According to r²SCAN, NpKRb2F8 (I-4m2) has an energy above the ground-state hull of 3 meV/atom, an atomization energy per atom of 4.54 eV/atom, a mass per unit volume of 4.50 g/cm³ and a formation energy with SOC of -3.407 eV/atom.
According to r²SCAN, TlPtF6 (R-3) has an elastic tensor component C11 of 28.1 GPa, an elastic tensor component C12 of 6.8 GPa, an elastic tensor component C13 of 18.0 GPa, an elastic tensor component C33 of 43.1 GPa, an elastic tensor component C44 of 14.5 GPa and an elastic tensor component C14 of 7.1 GPa.
At the r²SCAN level, SrRh4Ge6 (I-42m) shows an intensity reflection coefficient at 450 nm of 51 %, an intensity reflection coefficient at 550 nm of 51 %, an intensity reflection coefficient at 633 nm of 49 % and an intensity reflection coefficient at 650 nm of 49 %.
At the r²SCAN level, AlFe2Y (Pmma) shows an unscreened plasma frequency of 3.35 eV, a Fermi velocity v_F (rms) of 3.94 ×10⁵ m/s, a ρ_0λ product of 19.9 ×10⁻¹⁶ Ω m², a smallest principal plasma frequency of 2.87 eV, an ω_p,max of 3.78 eV and a product of resistivity and electron mean free path along the most favourable axis of 16.8 ×10⁻¹⁶ Ω m².
At the r²SCAN shifted to the HSE06 gap level, CdAgF4 (I4/mcm) shows a real part of the refractive index at 589 nm with the electric field perpendicular to c of 1.72 and an index of refraction for c-polarized light (589 nm) of 1.88.
According to r²SCAN, PtRhNiTa (I-4m2) has a shear modulus G of 114 GPa, a modulus of elasticity of 300 GPa, a ν of 0.31, a mass per unit volume of 15.8 g/cm³, a B of 270 GPa and an A^U of 0.67.
At the HSE level, Al2MgTe2Se2 (C2) shows a theoretical band-gap energy of 2.79 eV.
At the r²SCAN level, BeKRbH4 (Cmcm) shows a ⟨q_Bader⟩(Rb) of 0.82 e, a ⟨q_Bader⟩(K) of 0.83 e, a ⟨q_Bader⟩(Be) of 1.61 e and a ⟨q_Bader⟩(H) of -0.81 e.
According to r²SCAN, Cd2Gd (P6/mmm) has a Gd-site V_zz of -6.25 ×10²¹ V/m², a Gd quadrupolar asymmetry parameter η_Q of 0.00, a size of the Gd NMR quadrupolar coupling C_Q of 192 MHz, a highest pure quadrupole resonance frequency of gadolinium of 95.9 MHz, a Cd-site V_zz of 13.0 ×10²¹ V/m² and a Cd quadrupolar asymmetry parameter η_Q of 0.00.
At the r²SCAN level, GaCu2CaSi (Imm2) shows a Ca-site V_zz of 1.48 ×10²¹ V/m², a Ca quadrupolar asymmetry parameter η_Q of 0.33, a size of the Ca NMR quadrupolar coupling C_Q of 1.46 MHz, a highest pure quadrupole resonance frequency of calcium of 0.310 MHz, a Ga-site V_zz of -2.31 ×10²¹ V/m² and a Ga quadrupolar asymmetry parameter η_Q of 0.32.
At the HSE level, C7H7N3O2S (P-1) shows a theoretical band-gap energy of 2.60 eV.
According to r²SCAN, Cu4YP3 (P4/mmm) has an avg. Im ε_inter for λ from 800 to 2500 nm of 19.
At the r²SCAN level, NiCo3As4 (Pm) shows a number of 4p electrons per arsenic atom in filled states of 3.6 and a centroid of the occupied As 4p PDOS (E_F = 0) of -4.74 eV.
At the r²SCAN level, HfY5P6 (C2/m) shows an energy width ΔE of the hyperbolic window of 0.00 eV and an avg. Im ε_inter for λ from 800 to 2500 nm of 2.5.
According to r²SCAN+rVV10, C7H6ClFO3S (P2_1/c) has a size of the Cl NMR quadrupolar coupling C_Q of 72.0 MHz, a highest pure quadrupole resonance frequency of chlorine of 36.1 MHz, a F-site V_zz of 27.5 ×10²¹ V/m² and a F quadrupolar asymmetry parameter η_Q of 0.18.
According to r²SCAN+rVV10, CuLi4At5 (R3m) has an electron DOS effective mass of 0.25 m₀, an effective density of states at the conduction band edge at 300 K of 3.1e+18 cm^-3, an energy of the next conduction band above the lowest one of 1.10 eV, a hole eff. mass of 1.1 m₀, a valence-band density-of-states effective mass of 2.1 m₀ and a N_v at 300 K of 7.9e+19 cm^-3.
At the r²SCAN level, Zr4ScP5 (I4/mmm) shows a colour parameter L* of 66, a redness (a*) of 0.00, a b* of -3 and a C*_ab of 3.
According to r²SCAN+rVV10, Ba6N3Te (P21/m) has a magnetization M of 0.03 μB per atom.
At the r²SCAN+rVV10 level, the 119Sn nuclear gamma resonance (NGR) spectrum of SnCs2S3 (C2/m) shows a Sn isomer shift δ (vs. CaSnO3 or SnO2) of 1.30 mm/s, an electric quadrupole splitting at the tin nucleus of 1.36 mm/s, a Sn-site V_zz of -14.6 ×10²¹ V/m² and a Sn quadrupolar asymmetry parameter η_Q of 0.89.
According to r²SCAN, Au6Ca5Ba (P2/m) has a shortest Ca–Au distance of 3.04 Å and a shortest Ba–Au distance of 3.29 Å.
At the r²SCAN+U level, Fe2LaSr2O7 (I4/mmm) shows a charge-current spin polarization P_j of 100 %.
At the r²SCAN level, ZrRh2Si (Cmcm) shows a Rh-site V_zz of 6.91 ×10²¹ V/m², a Rh quadrupolar asymmetry parameter η_Q of 0.39, a Zr-site V_zz of 3.80 ×10²¹ V/m², a Zr quadrupolar asymmetry parameter η_Q of 0.80, a size of the Zr NMR quadrupolar coupling C_Q of 16.2 MHz and a highest pure quadrupole resonance frequency of zirconium of 4.42 MHz.
According to r²SCAN, AlNiGe (P4/nmm) has an intensity reflection coefficient at 450 nm of 40 %, an intensity reflection coefficient at 550 nm of 47 %, an intensity reflection coefficient at 633 nm of 43 % and an intensity reflection coefficient at 650 nm of 42 %.
At the r²SCAN level, Nb2S2ICl (Imm2) shows an electron m* (∥ a) of 0.67 m₀, a c-axis electron effective mass of 4.3 m₀ and an electron effective mass along the b axis of 8.4 m₀.
According to r²SCAN, In3BiK4O8 (R-3m) has a theoretical band-gap energy of 1.95 eV.
According to r²SCAN, cubic CsClO4 has an incompressibility of 14 GPa. In the lab, CsClO4 (Pnma) shows a bulk modulus of 15 GPa.
According to r²SCAN, Mn4WNb (P-3m1) has a ⟨q_Bader⟩(Nb) of 0.74 e, a ⟨q_Bader⟩(W) of -0.13 e and a ⟨q_Bader⟩(Mn) of -0.15 e.
At the r²SCAN level, the 119Sn nuclear gamma resonance (NGR) spectrum of SnAlSc4N2 (P-6m2) shows a Sn isomer shift δ (vs. CaSnO3 or SnO2) of 2.13 mm/s, an electric quadrupole splitting at the tin nucleus of 2.73 mm/s, a Sn-site V_zz of -32.9 ×10²¹ V/m² and a Sn quadrupolar asymmetry parameter η_Q of 0.00.
According to r²SCAN, Sr3Cu4Si2 (C2/m) has a colour parameter L* of 79, a redness (a*) of -2, a b* of 5 and a C*_ab of 5.
According to r²SCAN, CsKZnH4 (Cmcm) has an electron DOS effective mass of 0.76 m₀, an effective density of states at the conduction band edge at 300 K of 1.7e+19 cm^-3, an energy of the next conduction band above the lowest one of 0.49 eV, a hole eff. mass of 1.4 m₀, a valence-band density-of-states effective mass of 1.8 m₀ and a N_v at 300 K of 6.2e+19 cm^-3.
At the r²SCAN level, MoNb6 (C2/m) shows a mean Nb Bader volume of 17.4 Å3 and a mean Mo Bader volume of 19.1 Å3.
According to r²SCAN, ScMg2CBi (P4/mmm) has a bare Drude plasma energy of 2.17 eV, a minimum principal-axis bare plasma energy ħω_p,min of 1.67 eV, a ħω of the lowest plasmon of 15.24 eV, a fraction of incident sunlight absorbed by an opaque specimen of 53 %, a fraction of daylight transmitted by a 10-nm-thick film of 19 % and an energy width ΔE of the hyperbolic window of 0.00 eV.